[CCSD(T)//ωB97X-D3(BJ)] the gas-phase dissociative electron attachment e⁻ + S(OH)(OtBu) → S(OH)⁻ + OtBu (remark: not checked against measurements): thermochemical threshold energy at 0 K = 1.26 eV
[RPBE//rev-vdW-DF2] SiH3SiH2SiH2 on IrSi(011) (axes b < a < c), Si termination, precovered with 5.1 F per nm², slab area 1.57 × 10⁻¹⁴ cm² per cell (remark: the same calculation in rev-vdW-DF2 missed its lab check on clean surfaces): formation energy (against SiH4(g) and H2(g)) = -0.46 eV
[rev-vdW-DF2] Ru(acac) adsorbed on Al-terminated RuAl(100) precovered with 13.6 O per nm², 1.61 nm² cell, acac: acetylacetonate (remark: the surface itself rearranges; the layer rearranges into a lower form than its reference; an adsorbed atom has sunk below the surface; the layer has a lower arrangement that the search missed; the search may have missed a lower arrangement of the layer; may include a further rebuilding of the surface): shortest bond from adsorbate Ru to surface Ru = 2.34 Å, shortest bond from adsorbate Ru to surface Al = 2.64 Å, shortest bond from adsorbate O to surface Al = 1.87 Å, longest C-C bond length within the adsorbate = 1.49 Å, Ru-O bond length within the adsorbate = 2.38 Å, longest C-O bond length within the adsorbate = 1.32 Å
[RPBE//r2SCAN+rVV10] fluorinated wurtzite ZnO (10-10) surface with an F coverage of 11.9 nm⁻², ligand transfer F* + Si(CH3)3(OCH3) → OCH3* + SiF(CH3)3, which hands OCH3 to a top Zn atom (originally bonded to 4 F and 1 O), periodic surface cell, 1.34 nm² in area (remark: r2SCAN+rVV10 missed its lab check on barriers; a higher saddle may lie on the way; the surface is metastable, as it has a lower form): activation barrier (from the adsorbed state) = 0.47 eV, transition-state energy (relative to the separated reactants) = 1.32 eV, reverse barrier (from the adsorbed products) = 1.08 eV, overall barrier (largest rise from any state to a later one, desorption included) = 1.32 eV
[HSE06 on r2SCAN geometries] amorphous In-Zn oxide (In:Zn = 1:2), In atom (bonded to 5 O; 2.68 Å from the defect) (the higher in coupling of 2 such) at interstitial H (charge -1; as a hydroxyl; nearest metals Zn at 2.5 Å, Zn at 2.6 Å, Zn at 2.6 Å, In at 2.7 Å and In at 2.7 Å) (remark: such values missed their lab check, which had only other elements; a learned potential made the glass; it may ionize in a larger cell; metals trap two of the electrons, and in HSE06 such forms are almost never as stable as charge +1; includes a lasting rearrangement of the glass): quadrupole coupling C_Q of ¹¹⁵In = 496 MHz
[PBEsol] monoclinic zirconium(IV) oxide (P21/c, No. 14), Mn interstitial (Mn_i), lowest-energy structure on the migration pathway (remark: a rival form or path lies close; the supercell may bias an open shell's anisotropy; not checked against measurements): lowest principal value of the elastic dipole (positive if it expands the crystal) (charge +2, Fermi level at the valence band top) = 2.5 eV, middle principal value of the elastic dipole (positive if it expands the crystal) (charge +2, Fermi level at the valence band top) = 7.3 eV, highest principal value of the elastic dipole (positive if it expands the crystal) (charge +2, Fermi level at the valence band top) = 12.7 eV
[PBEsol ΔSCF on r2SCAN+rVV10 geometries] aminated monoclinic HfO2(001) (bridging NH2: 3.8 nm⁻², bridging OH: 3.8 nm⁻²), surface Hf atom (bonded to 5 O and N, and to O of the adsorbate; 1.3 Å below the adsorbate-free surface's top heavy atom) beside reacted W(CO)6 (turned into C6H2NO6W (with NH2 from the slab, on Hf)), at a coverage of 0.95/nm² (remark: its lab check passed, but had no case like this; the surface is metastable, as it has a lower form; its calibration, in a metal, may not carry over; other products may be lower; less sure for a transition metal in a compound): core-level Hf 4f7/2 binding energy (from the vacuum level of the adsorbate-free surface, calibrated to one measured line) = 20.27 eV
[rev-vdW-DF2] reaction Rh(cod)(Cp)* → Rh(cod)* + (Cp)* on Rh(211) precovered with 11.2 H per nm², 1.78 nm² cell, cod: 1,5-cyclooctadiene (remark: this method missed its lab check on clean surfaces' barriers; the barrier may be too high, as the path starts above the reactants' lowest state): energy of the transition state relative to the gas-phase reactant = -1.55 eV, energy of the transition state less that on the clean surface, both relative to the gas = 1.38 eV
[r2SCAN+rVV10] 4H-polytype SiC(000-1) with one H atom bonded to each outermost C, etch step (*Si)3CH + F(g) → (*Si)3C• + HF(g) (F• taking H), periodic surface cell, 0.98 nm² in area (remark: not checked against measurements; on the hexagonally stacked one of this polytype's two terraces; the gas has taken charge in one state, which semilocal DFT tends to put too low): adsorption energy before reaction (negative if bound) = -1.55 eV
[harmonic transition-state theory on optB88-vdW//rev-vdW-DF2] formation of Al(CH3)2* and Cl* from Al(CH3)2Cl* on the Al/Co-terminated CoAl(110) slab with CO preadsorbed at a surface density of 6.6 nm⁻², slab area 0.91 × 10⁻¹⁴ cm² per cell (remark: the same calculation in rev-vdW-DF2 missed its lab check on clean surfaces' barriers; any barrier to entering the layer is left out; may be too fast, as any rise to the separated fragments isn't counted): log10 of the reaction probability per collision from the gas (300 °C, if the layer doesn't block it) = -1.9
[r2SCAN+rVV10//rev-vdW-DF2] reaction chd* → cyclo[CH2CHCHCHCHCH]* + H* on Mo(110) precovered with 1.1 PhMe per nm², 1.75 nm² cell, chd: 1,3-cyclohexadiene (remark: the same calculation in rev-vdW-DF2 missed its lab check on clean surfaces' barriers; any barrier to entering the layer is left out): energy of the transition state relative to the gas-phase reactant = -2.53 eV
[transition-state theory on PBEsol] W adatom at a close-packed Nb(110) step (remark: the same calculation in r2SCAN+rVV10 missed its lab check on barriers; the adatom is metastable, as it's lower once it enters or rearranges the surface): rate per path of descending the step by a hop (25 °C) = 5.6e-22 s⁻¹, rate per path of descending the step by a hop (100 °C) = 3e-15 s⁻¹, rate per path of descending the step by a hop (250 °C) = 1.4e-07 s⁻¹, rate per path of descending the step by a hop (400 °C) = 0.0025 s⁻¹